Calculated properties

At the DD-PBE0 on HSE06 geometries level, B substituting for Si adjacent to a Si vacancy defect in 3C-SiC (3C, q = -1, S = 1, approx. Cs point group) (remark: the ground state is unsure; may be spin-contaminated) shows a total boron spin population of 0.01 electrons, a total carbon spin population of 1.90 electrons and a total silicon spin population of 0.10 electrons.